Calculated properties

Crystal; Symmetry; Case; Method; Remark; Result
LiO8; Cm, no. 8; -; r²SCAN+D3(BJ); doubtful: the cells may differ in a second way, such as a distortion that only some of them made, so their differences needn't come from the stated change; density of states within about 0.2 eV of the Fermi level 0.271 states/eV per atom
NbVMo2; P4/mmm; -; DFT-LDA; -; "density of states within about 0.2 eV of the Fermi level 0.633 states/eV per atom; mean Fermi velocity 6.911 10⁵ m/s"
Ga3AlBSb5; R3m; -; r2SCAN meta-GGA; -; density of states within about 0.2 eV of the Fermi level 0.030 states/eV per atom
MgMnSi; P4/nmm; -; rSCAN; not the ground state; "density of states within about 0.2 eV of the Fermi level 0.518 states/eV per atom; spin polarisation near the Fermi level -25.80 %; largest spin moment on one atom 2.543 μB"
MnRh2Al3; P4/mmm, no. 123; -0.75% biaxial strain parallel to (001); PBEsol+SOC; -; "density of states within about 0.2 eV of the Fermi level 0.335 states/eV per atom; largest spin moment on one atom 2.305 μB; largest orbital moment on one atom, in size 0.034 μB"
LaAgSi2; Cmcm; -; HSE12s; -; density of states within about 0.2 eV of the Fermi level 0.237 states/eV per atom
TiPdAs; P-62m, no. 189; -; MS-PBEl; -; "density of states within about 0.2 eV of the Fermi level 0.504 states/eV per atom; spin polarisation near the Fermi level 32.17 %; largest spin moment on one atom 0.557 μB"
TiVCo2P2; P-4m2, no. 115; -; DFT (PBEsol); -; "density of states within about 0.2 eV of the Fermi level 0.767 states/eV per atom; spin polarisation near the Fermi level 63.23 %; shear modulus (Hill average) 97.16 GPa; Young's modulus (Hill average) 251.6 GPa; elastic constant C11 341.5 GPa; elastic constant C12 124.8 GPa"
HfMoTi2N4; Pmmm, no. 47; constrained to the HfZrTi2N4 lattice; DFT (PBEsol); -; density of states within about 0.2 eV of the Fermi level 0.497 states/eV per atom
Au4CaSb2; R-3m, no. 166; -; HSE06 hybrid DFT; -; density of states within about 0.2 eV of the Fermi level 0.152 states/eV per atom
Mo5W4; P-3m1, no. 164; -; HISS; -; density of states within about 0.2 eV of the Fermi level 0.321 states/eV per atom
Sr2Pt2Sn; Immm, no. 71; -; HSE06 hybrid DFT; -; density of states within about 0.2 eV of the Fermi level 0.435 states/eV per atom
Ti2Nb2VN5; P3m1; -; DFT (PBEsol); -; "density of states within about 0.2 eV of the Fermi level 0.503 states/eV per atom; shear modulus (Hill average) 200.7 GPa; Young's modulus (Hill average) 495.7 GPa; elastic constant C11 566.8 GPa; elastic constant C12 191.0 GPa; elastic constant C13 122.1 GPa"
AgTeF6; Fm-3m, no. 225; +0.8% biaxial strain parallel to (111); MS-B86bl; -; "density of states within about 0.2 eV of the Fermi level 0.186 states/eV per atom; energy relative to the unstrained cell 0.024 meV/atom; mean in-plane stress, positive in tension 0.172 GPa"
TaZn5; P-62m, no. 189; -; WC; -; density of states within about 0.2 eV of the Fermi level 0.524 states/eV per atom
Y2Cu3In; Cm; -; AM05; -; density of states within about 0.2 eV of the Fermi level 0.614 states/eV per atom
Sc2AuIn; P4/mmm, no. 123; -; BLYP; -; "density of states within about 0.2 eV of the Fermi level 0.850 states/eV per atom; shear modulus (Hill average) 29.65 GPa; Young's modulus (Hill average) 78.26 GPa; elastic constant C11 106.4 GPa; elastic constant C12 50.35 GPa; elastic constant C13 61.56 GPa"
ZrRuZn; P-62m, no. 189; -; optB86b-vdW; -; density of states within about 0.2 eV of the Fermi level 0.690 states/eV per atom
Ta2Ir; I4/mmm; -; DFT-LDA; -; "density of states within about 0.2 eV of the Fermi level 0.829 states/eV per atom; mean Fermi velocity 5.199 10⁵ m/s"
Ca3ZnAg2; P4/mmm, no. 123; -; DFT (PBEsol); -; "density of states within about 0.2 eV of the Fermi level 0.772 states/eV per atom; Drude plasma energy (mean over directions) 5.869 eV; Drude plasma energy (in the basal plane) 5.797 eV; Drude plasma energy (along c) 6.010 eV; resistivity times mean free path, ρλ (mean over directions) 9.794 10⁻¹⁶ Ω m²; resistivity times mean free path, ρλ (in the basal plane) 9.997 10⁻¹⁶ Ω m²"
AuPdSn; P4/nmm, no. 129; constrained to the AuInSn lattice; HSE06 hybrid DFT; doubtful: a control may not isolate what it is meant to, or may not be quite as described; density of states within about 0.2 eV of the Fermi level 0.477 states/eV per atom
C15 ZrCo2; Fd-3m, no. 227; [001] axis strained uniaxially by +0.8%; MS2; -; "density of states within about 0.2 eV of the Fermi level 1.250 states/eV per atom; energy relative to the unstrained cell 0.564 meV/atom; uniaxial stress, positive in tension 1.739 GPa"
NiZnGe; Imma, no. 74; -; SOGGA; -; density of states within about 0.2 eV of the Fermi level 0.526 states/eV per atom
TiV3; P4/nmm, no. 129; -; DFT (PBEsol); -; density of states within about 0.2 eV of the Fermi level 1.711 states/eV per atom
Ti4NiGaC2; P-6m2, no. 187; -; r²SCAN+rVV10; -; density of states within about 0.2 eV of the Fermi level 0.440 states/eV per atom
rhombohedral trinickel carbide; -; +2.4% biaxial strain parallel to (0001); r2SCAN meta-GGA; -; "density of states within about 0.2 eV of the Fermi level 0.609 states/eV per atom; energy relative to the unstrained cell 9.345 meV/atom; mean in-plane stress, positive in tension 6.327 GPa"
V6ZnAu; Pm-3, no. 200; -; LDA+SOC; -; "density of states within about 0.2 eV of the Fermi level 1.775 states/eV per atom; largest spin moment on one atom 0.163 μB; largest orbital moment on one atom, in size 0.005 μB"
Sn3Si4C3; R3m, no. 160; +2% biaxial strain parallel to (0001); mBEEF; doubtful; density of states within about 0.2 eV of the Fermi level 0.082 states/eV per atom
HfTi2NbN4; Pmm2, no. 25; constrained to the HfZr2NbN4 lattice; DFT (PBEsol); -; density of states within about 0.2 eV of the Fermi level 0.482 states/eV per atom
Ir2RhCu; Pmm2, no. 25; constrained to the Ir2RhPt lattice; rMS-RPBEl; -; "density of states within about 0.2 eV of the Fermi level 1.104 states/eV per atom; mean Fermi velocity 3.244 10⁵ m/s"
BaY; P63/mmc; -; MS-B86bl; -; density of states within about 0.2 eV of the Fermi level 1.743 states/eV per atom
Zr2AgSi; P4/mmm; -; r2SCAN meta-GGA; -; "density of states within about 0.2 eV of the Fermi level 0.730 states/eV per atom; mean Fermi velocity 3.889 10⁵ m/s; Drude plasma energy (mean over directions) 4.518 eV; Drude plasma energy (in the basal plane) 5.152 eV; Drude plasma energy (along c) 2.855 eV; resistivity times mean free path, ρλ (mean over directions) 11.72 10⁻¹⁶ Ω m²"